Calculations on cubic Al12Hg4Mg13 (space group #217) with DFT (r2SCAN) yield a formation enthalpy of 0.0 eV per atom.
With DFT (r2SCAN), we obtain for NiZn3 (space group P63cm) a crystal density of 7.91 g/cc, an E_hull (compound itself excluded from the hull) of 60 meV atom⁻¹, a crystal binding energy relative to isolated atoms of 2.41 eV per atom and a N(EF) of 0.40 per eV per atom.
Calculations on trigonal TlAu2Nb3C2 (space group #156) with r2SCAN+rVV10 yield a calculated bandgap of 0.0 eV.
Calculations on rhombohedral Ca8PoS7 (space group #166) with DFT (r2SCAN) yield a mean atomic volume of 24 Å³ per atom.
Calculations on tetragonal SnLa2(110) surface (space group #139) with r2SCAN+rVV10 yield a surface formation energy of 0.9 J m-2.
Calculations on monoclinic Pt2Ni3Co (space group #12) with DFT (r2SCAN) yield a mean atomic volume of 13 Å³ per atom.
With DFT (r2SCAN), we obtain for orthorhombic Nb2HfCa2RbCsO10 (space group #26) a formation enthalpy of -3.1 eV per atom.
Calculations on monoclinic AcB3O6 (space group #15) with DFT (r2SCAN) yield a modulus of rigidity (G) of 56 GPa and a Young's modulus E of 146 GPa.
With HSE06+D3, we obtain for rhombohedral tungsten disulfide (space group #160) a calculated bandgap of 1.3 eV. As measured, it has an optical gap of 2.07 eV (3R).
With the study of a defect (r2SCAN, against HSE06's band edges, with one trapped carrier's self-interaction removed), we obtain for a lead-on-bismuth substitution (Pb_Bi) in rhombohedral BiAg3Cl6 (space group #148) an energy of formation of the defect with the Fermi energy at the gap centre, in the growth limit that favours it of 0.10 eV.
Calculations on tetragonal Sn3Zn2CdN6 (space group #122) with r2SCAN+rVV10 yield a formation enthalpy of -0.1 eV per atom.
With DFT (r2SCAN), we obtain for orthorhombic In4NiK (space group #63) a magnetic moment of 0.0 μ_B/atom.
Calculations on triclinic V2AgO6 (space group #2) with r2SCAN+U yield a bulk modulus B of 99 GPa.
With DFT (r2SCAN), we obtain for tetragonal MoZr2CN (space group #129) a modulus of rigidity (G) of 155 GPa and a Young's modulus E of 384 GPa.
Calculations on orthorhombic Sc2GeO5 (space group #62) with hybrid DFT (HSE06) yield a calculated bandgap of 5.3 eV.
Calculations on SmBe2Si2 (space group I4/mmm) with DFT (r2SCAN) (remark: 4f moments left out) yield a magnetic moment of 0.0 μ_B/atom.
Calculations on tetragonal Mo5NbSi2 (space group #115) with DFT (r2SCAN) yield a magnetic moment of 0.0 μ_B/atom.
With r2SCANh, we obtain for trigonal Si15BC16 (space group #156) a magnetic moment of 0.0 μ_B/atom.
Calculations on monoclinic TiAlYCaO6 (space group #4) with DFT (r2SCAN) yield a formation enthalpy of -3.5 eV per atom.
Calculations on monoclinic VPbNaO5 (space group #15) with r2SCAN+U yield a calculated bandgap of 1.9 eV.
Calculations on an antimony-on-tellurium substitution (Sb_Te) in orthorhombic MgLi3CsTe3 (space group #67) with the study of a defect (r2SCAN+rVV10, against HSE06's band edges) yield an energy of formation of the defect with the Fermi energy at the gap centre, in the growth limit that favours it of 0.17 eV.
Calculations on monoclinic HfTh6CeO16 (space group #8) (no spin) with DFT (r2SCAN) yield a formation enthalpy of -4.0 eV per atom.
With hybrid DFT (HSE06), we obtain for cubic V2Sc2O7 (space group #227) a calculated bandgap of 2.1 eV.
Calculations on tetragonal Ir4Ba3Ge16 (space group #139) with r2SCAN+rVV10 yield a crystal density of 8.18 g/cc, an E_hull (compound itself excluded from the hull) of 14 meV atom⁻¹, a crystal binding energy relative to isolated atoms of 4.84 eV per atom and a N(EF) of 0.48 per eV per atom.